{"compound": "4H-SiC", "space_group": "P63mc", "system": "Ni on Si's site, on the 2b site with 4 C neighbours at a mean 1.89 Å", "method": "DD-RSH-CAM", "shortest Ni–C separation, defect charge -2 [Å]": 2.04, "Ni off-site displacement, q = -2 [Å]": 0.05}